Calculated properties

Q: What does DFT (PBEsol) give for wurtzite-structure AlN containing 16.7 at.% beryllium and 16.7 at.% germanium relative to total cations (fully relaxed, single Al$_{32}$Be$_{8}$Ge$_{8}$N$_{48}$ SQS) (remark: not checked against measurements)?
A: The lattice constant a is 3.073 Å and the c lattice parameter is 4.943 Å.

Q: What does r2SCAN meta-GGA give for planar-constrained hexagonal h-AlN with 16.7% of the cations replaced by Mg and 8.33% by Ta (epitaxial constraint: wurtzite-phase (0001), biaxial strain +3%, single quasirandom configuration, Al$_{36}$Mg$_{8}$Ta$_{4}$N$_{48}$) (remark: not checked against measurements)?
A: The lattice constant a is 3.279 Å and the c lattice parameter is 4.303 Å.

Q: What does r2SCAN+rVV10 give for wurtzite-structure GaN containing 16.7 at.% zinc and 16.7 at.% titanium relative to total cations (fully relaxed, single Ga$_{32}$Zn$_{8}$Ti$_{8}$N$_{48}$ SQS) (remark: not checked against measurements)?
A: The lattice constant a is 3.209 Å and the c lattice parameter is 5.182 Å.

Q: What does r2SCAN+rVV10 give for rutile-type TiO$_{2}$ ((110) film clamped to the lattice of MoO2, space group Imma, the ideal rutile cell's axes a ≤ b) (remark: not checked against measurements)?
A: The a is 4.744 Å, the lattice constant b is 4.744 Å, the unit cell parameter c is 2.781 Å, the volume per formula unit is 31.26 Å³ and the largest deviation of α, β or γ from 90° is 2.5 °.

Task: estimate the DFT-LDA result for rock salt AlN with Mg on 25% of the cation sites and Zr on 25% of the cation sites (stress-free, one quasi-random Al24Mg12Zr12N48 cell) (remark: not checked against measurements).
Answer: lattice constant a 4.256 Å

Q: What does DFT-LDA give for B3-type AlN with cation-site occupancies of 12.5% Ca and 12.5% Si (fully relaxed, single Al$_{36}$Ca$_{6}$Si$_{6}$N$_{48}$ SQS) (remark: not checked against measurements)?
A: The lattice constant a is 4.413 Å.

Task: estimate the DFT (PBEsol) result for CuAuSn (No. 139).
Answer: a 4.081 Å and unit-cell parameter c 12.7779 Å

Task: estimate the DFT-LDA result for rutile TiO2 with 2 Bi for Ti and 1 O vacancy in 16 formula units (lowest arrangement found, stress-free, space group Cm, the ideal rutile cell's axes a ≤ b) (remark: not checked against measurements; the rutile cell can't hold a distortion that may lower it).
Answer: a 4.588 Å, lattice constant b 4.588 Å, unit cell parameter c 2.999 Å, volume per formula unit 31.56 Å³ and largest deviation of α, β or γ from 90° 0.3 °